Calculated properties

Calculations on an interstitial Sb atom in sp²-bonded a-BN (q = +3, midgap Fermi level, mean over the most stable site in each supercell) with HSE06 on r²SCAN geometries (remark: not checked against measurements; the glass is a bond-switching model; the glass settled further in some cells) yield a solution energy (against a free Sb atom) of 1.44 eV.

Calculations on a Si atom (in CH3Cl2Si; bonded to C and 2 Cl, and to O of the surface) of reacted SiMeCl3 (split into CH3Cl2Si (on Hf and O) and Cl (on Hf)) on hydroxylated monoclinic HfO2(-111) surface (2.3 terminal OH/nm², 2.3 bridging OH/nm²) (0.76 nm⁻² coverage) with HSE06 ΔSCF on r²SCAN+rVV10 geometries (remark: its lab check passed, but had no case like this; other products may be lower) yield a core-level Si 2p3/2 binding energy (from the vacuum level of the adsorbate-free surface, calibrated to one measured line) of 107.60 eV.

With HSE06-D3(BJ)//r²SCAN+rVV10, we obtain for the ligand transfer F* + SiHCl(CH3)2 → Cl* + SiHF(CH3)2, which hands Cl to a top Cd atom (originally bonded to 7 F) on CdF2(111) (1.50 nm² cell) (remark: r2SCAN+rVV10 missed its lab check on barriers) an activation barrier (from the adsorbed state) of 0.22 eV, a transition-state energy (relative to the separated reactants) of -0.33 eV and a reverse barrier (from the adsorbed products) of 1.30 eV.

With LAK on r²SCAN geometries, we obtain for an O atom (bonded to 3 Zn; 3.49 Å from the defect) at interstitial H (charge -1; as a hydroxyl; nearest metals Zn at 2.3 Å, Zn at 2.5 Å, Zn at 2.5 Å, Zn at 2.6 Å and Ga at 2.9 Å) in amorphous indium gallium zinc oxide with an atomic ratio of In:Ga:Zn = 1:1:4 (remark: such values missed their lab check; a learned potential made the glass; it may ionize in a larger cell; metals trap two of the electrons, and in HSE06 such forms are almost never as stable as charge +1; includes a lasting rearrangement of the glass) a quadrupole coupling C_Q of ¹⁷O of 4.56 MHz.

With r²SCAN, we obtain for substitutional magnesium on the zirconium site (MgZr) in m-zirconium dioxide (total magnetic moment 1 μB for q = -1 and 0 μB for q = -2) (remark: one charge is never the lowest (negative U); the host also self-traps holes; such energies were too low in their lab check) a vertical photoionization energy (hole release from charge -1) of 1.46 eV.

Calculations on an O vacancy near the interfaces of HfO2 over SiO2 on Si(001) (within amorphous SiO2, 2.3 Å from interface 3 (second SiO2/HfO2 boundary), 2 Si neighbours at the site) with TASK (remark: one site in one model; one charge is only metastable; includes a wider rearrangement of the stack; not converged with the cell's size; the same calculation in HSE06 missed its lab check) yield a transition level above valence band of Si (+2/0) of -0.64 eV.

Calculations on substitutional palladium on the aluminum site (PdAl) in ordered Ga0.875Al0.125As (F-43m) (ordered phase of the alloy) with HSE yield a distance from the Pd atom to its nearest neighbour, As (charge +1) of 2.42 Å, a displacement of the Pd atom from the lattice site (charge +1) of 0.05 Å, a distance from the Pd atom to its nearest neighbour, As (charge 0) of 2.41 Å, a displacement of the Pd atom from the lattice site (charge 0) of 0.04 Å, a distance from the Pd atom to its nearest neighbour, As (charge -1) of 2.44 Å and a displacement of the Pd atom from the lattice site (charge -1) of 0.06 Å.

Calculations on the reaction SiH2I2* → SiH2I* + I* on Si-terminated NbSi2(10-12) precovered with 7.8 CH3 per nm² (surface cell area 1.53 nm²) with optB88-vdW//rev-vdW-DF2 (remark: the same calculation in rev-vdW-DF2 missed its lab check on clean surfaces' barriers; the surface itself rearranges; an adsorbed state may be short-lived; it may split as it lands; the saddle has no imaginary mode on a rigid slab; the layer rearranges into a higher form than its reference, and a lower one may exist; may include a further rebuilding of the surface; an earlier saddle may be higher) yield an activation barrier from the adsorbed reactant of 0.93 eV.

With r²SCAN ΔSCF on r²SCAN+rVV10 geometries, we obtain for a surface Ga atom (bonded to 3 N, and to N of the adsorbate; level with the adsorbate-free surface's top heavy atom) beside intact adsorbed pyridine on bare GaN (10-10) substrate (1.01 nm⁻² coverage) (remark: its lab check passed, but had no case like this; its calibration, in a metal, may not carry over) a core-level Ga 2p3/2 binding energy (from the vacuum level of the adsorbate-free surface, calibrated to one measured line) of 1121.89 eV.

With RPBE on rescaled r²SCAN geometries, we obtain for a free-standing wire, 0.75 nm across and running along [100], of Os2Al3 (I4/mmm) (wire stoichiometry Al6Os4, 10 atoms in the 1D unit cell, temperature 300 K, axial current flow) (remark: not checked against measurements; functionals differ widely on its moments) a ballistic conductance (Fermi level shifted by -0.2 eV) of 5.39 G₀, a ballistic conductance (Fermi level shifted by -0.1 eV) of 4.77 G₀, a ballistic conductance (Fermi level shifted by +0.1 eV) of 5.12 G₀ and a ballistic conductance (Fermi level shifted by +0.2 eV) of 5.00 G₀.

With detailed balance with unit sticking on rev-vdW-DF2, we obtain for Al(C2H5)2I adsorbed on Al/Cu-terminated η2-CuAl(001) (axes b < c < a) (remark: this method missed its lab check on binding energies) a log10 of the desorption rate constant in s⁻¹ (200 °C) of -1.6, a log10 of the desorption rate constant in s⁻¹ (300 °C) of 1.8 and a log10 of the desorption rate constant in s⁻¹ (400 °C) of 4.1.

With r²SCAN+rVV10 on rescaled r²SCAN geometries, we obtain for N trapped at a vacancy of Hf in HfB2 (P6/mmm) (N next to 2 B, including the vacancy's formation, N taken from N2 gas, removed Hf referred to the pure element) (remark: not checked against measurements) a solution energy (without zero-point energy) of 7.39 eV and a solution energy (with zero-point energy from r2SCAN) of 7.41 eV.

With r²SCAN+rVV10, we obtain for H-terminated 4H-SiC(0001) (one H per top Si) with 9.2 H per nm² replaced by Cl (0.98 nm² surface cell) (remark: a rebuilt layer, which a real surface needn't reach; from a provisional projection; on the hexagonally stacked one of this polytype's two terraces) a mean Cl-Si ICOHP (added Cl bonded to 1 Si) of -7.78 eV and a mean Cl-Si bond order ICOBI (added Cl bonded to 1 Si) of 0.90.

Calculations on an O atom (neighbours Ga at 1.92 Å (which has 5 O), Zn at 2.07 Å (4 O), In at 2.12 Å (4 O), Zn at 2.25 Å (5 O); 3.31 Å from the defect) at an O vacancy (charge 0; the missing O was bonded to 3 In; nearest metals In at 1.9 Å, In at 1.9 Å, In at 2.3 Å, Zn at 3.5 Å and Zn at 3.5 Å) in amorphous In-Ga-Zn oxide (In:Ga:Zn = 3:1:2) with HSE06 ΔSCF on r²SCAN geometries (remark: not checked against measurements; a learned potential made the glass) yield a core-level O 1s binding-energy shift (relative to its element's mean in the defect-free film) of 0.41 eV.

With PBEsol ΔSCF on r²SCAN+rVV10 geometries, we obtain for a surface Mg atom (bonded to 5 O, and to F of the adsorbate; 0.2 Å above the adsorbate-free surface's top heavy atom; one of 2 alike) beside reacted NF3 (split into FN (on Mg and O) and 2 × F (on Mg)) on bare MgO(100) (coverage 0.71 per nm²) (remark: its lab check passed, but had no case like this; other products may be lower) a core-level Mg 2p3/2 binding-energy shift (relative to the substrate's own line) of 0.56 eV.

With ωB97M-V//ωB97X-D3(BJ), we obtain for the gas-phase dissociation Sc(SMe)3⁺ (rearranged) → Sc(SMe)2 + SMe⁺ (rearranged) (remark: not checked against measurements) a dissociation energy at 0 K of 3.48 eV.

Calculations on the oxygen–aluminum complex (O_i–Al_Ga) in InGaZnO4 (IGZO) (P2/m) (no cation disorder, net spin moment per supercell 0 μB in charge state +2 and 1 μB in charge state +1) with HISS yield a mass-weighted displacement ΔQ between the charge states (+2/+1) of 8.99 amu^½ Å and a largest displacement of an atom between the charge states (+2/+1) of 0.92 Å.

Calculations on the formation of BH2* and hfac* from BH2OC(CF3)(CHC(CF3)(O))* on the (100) facet of Rh (hfac: hexafluoroacetylacetonate) with rev-vdW-DF2 (remark: this method missed its lab check; a lower, chelated state may have been missed) yield an activation barrier from the adsorbed reactant of 0.60 eV.

Calculations on La on Zr's site next to a vacancy of O in HfZrO4 (Pc) (on the O site with 1 Hf + 2 Zr neighbours at a mean 2.11 Å, net spin 1 μB at charge 0 and 0 μB at charge -1) with r²SCAN (remark: the host also self-traps holes; such energies were too low in their lab check) yield a vertical emission energy if radiative (hole capture at charge -1) of 3.03 eV.

With HSE, we obtain for gold on a lattice site (AuC) in C (carbon) (Fd-3m) (charge -1, spin 1, about C3v symmetry, nucleus: C with 4 C at 1.47 to 1.56 Å, 2.66 Å from the atom with the most spin, mean of 3 alike) a principal ¹³C hyperfine value (smallest in size) of -7.38 MHz, a principal ¹³C hyperfine value (middle in size) of -8.06 MHz, a principal ¹³C hyperfine value (largest in size) of -8.73 MHz and a core-polarization part of the isotropic ¹³C hyperfine coupling of 0.94 MHz.

With a mean-field microkinetic model on RPBE//rev-vdW-DF2 (worse than guessing on published processes), we obtain for thermal ALD of Ir on Ir(111) using Ir(CH2CHCH2)(CO)3 and N2H4 (doses: 10 Pa for 2 s then 100 Pa for 10 s, with 5 s purges) (remark: this model missed its lab check; the model has no sink for the precursor's carbon, so any that stays limits growth; no growth of Ir, with solid C favoured; that may be false, as this functional puts deposition too far uphill) a net Ir growth per cycle (100 °C) of 0.00 atoms/nm².

Calculations on Co on Sn's site in rutile SnO2 (P42/mnm) (charge 0, spin 1/2, about D2h symmetry, nucleus: Sn with 6 O at 2.05 to 2.08 Å, 3.15 Å from the atom with the most spin, mean of 2 alike) with HSE (remark: the isotropic part lacks core polarization) yield an isotropic ¹¹⁹Sn hyperfine coupling a of -21.3 MHz and an axial ¹¹⁹Sn hyperfine coupling b (A∥ = a + 2b) of -1.20 MHz.

With transition-state theory on r²SCAN+rVV10, we obtain for an isolated Co adatom on Mo(110) whose top layer contains Cu at a fraction of 1/4 (remark: not checked against measurements; a lower route may have been missed; functionals disagree on its spin; the added element's arrangement is assumed; the prefactor is assumed, and may be tenfold off) a rate per path of exchange with a surface atom (25 °C) of 0.00025 s⁻¹, a rate per path of exchange with a surface atom (100 °C) of 0.62 s⁻¹, a rate per path of exchange with a surface atom (250 °C) of 4900 s⁻¹ and a rate per path of exchange with a surface atom (400 °C) of 770000 s⁻¹.

Calculations on the carbon–bismuth complex (CSi–BiSi) in diamond cubic silicon (charge 0, spin 1/2, about C3v symmetry, nucleus: Si with 4 Si at 2.35 to 2.36 Å, 3.45 Å from the atom with the most spin, mean of 3 alike) with HSE yield a net spin on the atom (in its Voronoi cell) of 0.013 electrons, a net s spin on the atom (in its PAW sphere) of 0.001 electrons, a net p spin on the atom (in its PAW sphere) of 0.002 electrons and a net d spin on the atom (in its PAW sphere) of 0.001 electrons.